| formula | method | remark | energy change on exchange with a top-layer atom [eV] |
|---|---|---|---|
| single Cu adatom on Ta(110) with 0.25 ML Mn substituted into the top layer | GGA-PBEsol | the clean slab's structure differs between functionals; the added element's arrangement is assumed | 0.797 |
| a single Re adatom on Ir(100) | r2SCAN+rVV10 | - | -0.340 |
| single Cu adatom on Al(111) with 0.25 ML Ga substituted into the top layer | r2SCAN+rVV10 | the adatom is metastable, as it's lower once it enters or rearranges the surface; the added element's arrangement is assumed | -0.730 |
| isolated Pt_ad on Cu(110) (biaxial tension, ε = 1.5%) | r2SCAN+rVV10 | - | -0.347 |
| Ti adatom on Mo(211) | r2SCAN+rVV10 | the program warned about an electronic state; the slab's magnetism may be an artefact | 0.035 |
| Hf adatom on W(211) | GGA-PBEsol | - | 0.224 |